Simulation summary

According to HSE06+D3(BJ), an O dangling bond (one Al back-bond) near the a-Al₂O₃/1L-MoS₂ interface (0.3 angstroms inside the Al₂O₃ (amorphous) from interface 2) (remark: one site in one model; a metastable level; a nearby site is lower; a lower state of another sort isn't counted; includes a wider rearrangement of the stack; the carrier is trapped on other atoms nearby; not converged with the cell's size; this method missed its lab check) has a (0/-1) charge transition level above the VBM of monolayer MoS₂ of 1.33 eV, a transition level below conduction band of monolayer MoS2 (0/-1) of 0.79 eV, a 0/-1 CTL referenced to the VBM of amorphous Al₂O₃ of 2.45 eV and a CTL (0/-1) depth below the a-Al₂O₃ CBM of 2.99 eV.